First-principles data

hydroxylated bixbyite In2O3(111) (3.4 bridging OH per nm²) with adsorbed MoO2Cl2 (coverage 0.56 per nm², intact) was studied in r²SCAN+rVV10 (remark: a bond of the surface opens), where its shortest bond from adsorbate Cl to surface In equals 2.70 Å, its shortest bond from adsorbate O to surface In equals 2.18 Å, its shortest bond from adsorbate Mo to surface O equals 1.78 Å, its largest change in Mo-Cl bond length on adsorption equals 0.264 Å and its largest change in Mo-O bond length on adsorption equals 0.089 Å.